Computed values

DFT-HSE06 predicts that the N-Al pair (N(O)–Al(In)) in bixbyite indium(III) oxide (charge 0, spin 1/2, on the In site with 6 O at a mean 2.18 Å, about C1 symmetry, nucleus: In with 5 O at 2.11 to 2.22 Å and 1 N at 2.47 Å, 2.47 Å from the atom with the most spin) (remark: the isotropic part lacks core polarization) has a ¹¹⁵In isotropic hyperfine constant of -174 MHz and an axial component of the ¹¹⁵In hyperfine tensor, (A∥ − a_iso)/2 of 17.9 MHz.